1. amorphous GeSbSe (atomic ratio Ge:Sb:Se = 13:57:30): r2SCAN+rVV10 (remark: a learned potential made the glass; this method failed its lab check; its conductivities tend to be low) κAF at room temperature 0.163 W/m-K, α(300 K) 0.122 mm²/s